First-principles data

Compound  Symmetry  Functional  Result
Sc2O  C2/c  DFT (r2SCAN)  electrical resistivity at 300 K 63.6 micro-ohm cm
ZnSi3ON4  C2/m  DFT (r2SCAN)  shear modulus G 91 GPa; modulus of elasticity in tension 229 GPa